DFT results

Task: estimate the PBE+D3(BJ) result for orthorhombic Ca3P4 (space group #43) (remark: doubtful: it includes the strain energy of another functional's geometry).
Answer: formation enthalpy -1.03 eV per atom

Task: estimate the PBEsol result for Fe3Al3Se4O4 (space group R3m) (remark: doubtful: it includes the strain energy of another functional's geometry).
Answer: formation enthalpy -1.02 eV per atom

Q: What does PBE+D3 give for trigonal Al2NP (space group #156) (remark: doubtful: it includes the strain energy of another functional's geometry)?
A: The formation enthalpy is -0.77 eV per atom.

Q: What does RPBE give for monoclinic SiC (space group #8)?
A: The formation enthalpy is 0.51 eV per atom.
In experiments on SiC (cubic, beta, F-43m), the formation enthalpy is -65.3 kJ/mol (298.15 K).

Task: estimate the SevenNet-0 (machine-learned potential) result for Ti5SnAs6 (space group C2/m).
Answer: formation enthalpy -0.72 eV per atom

Task: estimate the PBE+U result for monoclinic Mg2NiRhO5 (space group #9).
Answer: formation enthalpy -1.94 eV per atom

Q: What does PET-OMat-S (machine-learned potential) give for trigonal YScInN3 (space group #156)?
A: The formation enthalpy is -1.13 eV per atom.

Q: What does r2SCAN give for PtZn3Se3Te (space group P4/mmm)?
A: The formation enthalpy is -0.36 eV per atom.

Q: What does WC give for TiWRh2 (space group P4/mmm)?
A: The formation enthalpy is -0.42 eV per atom.

Q: What does MACE-MPA-0 (machine-learned potential) give for cubic CuO2 (space group #227)?
A: The formation enthalpy is -0.23 eV per atom.

Task: estimate the r2SCAN result for tetragonal TiTaMo2 (space group #123).
Answer: formation enthalpy -0.09 eV per atom

Q: What does rev-vdW-DF2 give for rhombohedral Sn3Ge7 (space group #160)?
A: The formation enthalpy is 0.05 eV per atom.

Q: What does PBEsol give for orthorhombic WHfSi2 (space group #26) (remark: doubtful: it includes the strain energy of another functional's geometry)?
A: The formation enthalpy is -0.38 eV per atom.

Q: What does optB88-vdW give for monoclinic GeSi2C3 (space group #8)?
A: The formation enthalpy is 0.68 eV per atom.

Q: What does PBEsol give for cubic WRuAgAl (space group #216) (remark: doubtful: it includes the strain energy of another functional's geometry)?
A: The formation enthalpy is 0.19 eV per atom.

Q: What does PBE+U give for EuPdPb (space group Pnma)?
A: The formation enthalpy is -0.60 eV per atom.